Compound  Symmetry  Method  Remark  Phonon-limited resistivity at 300 K [μΩ cm]
Ag2Au  Immm  GGA-PBEsol  -  2.2
Ru-Pt-Au compound RuPt2Au  No. 123  GGA-PBEsol  -  13.0
Pd-Ga-Al compound Pd2Ga2Al  No. 164  r²SCAN  -  9.2
Ir-Ni-Cu-Al compound IrNiCuAl  No. 216  GGA-PBEsol  -  7.7
Ti-Mo-Ir compound Ti4Mo3Ir  No. 47  GGA-PBEsol  -  22.0
Ti2GaSb3  P-4m2  GGA-PBEsol  -  29.2
SrRu2GeP  I4mm  r²SCAN  -  22.6
calcium silver gallium germanide (CaAgGa2Ge)  No. 107  r²SCAN  -  19.2
Lu-Ni compound LuNi  No. 221  r²SCAN  -  7.6
titanium rhodium phosphide (TiRhP)  No. 189  r²SCAN  doubtful  152.5
LaNi2As2  P-3m1  GGA-PBEsol  -  23.0
LuAuSi  P63mc  GGA-PBEsol  doubtful  73.9
W4V2CN5  P3m1  GGA-PBEsol  -  29.8
Nb-Ta-Mo compound Nb3Ta4Mo  No. 123  GGA-PBEsol  -  15.0
ScAlGe  Cmcm  r²SCAN  -  20.8
Ru-Cu-Al compound Ru2CuAl9  No. 164  GGA-PBEsol  -  23.9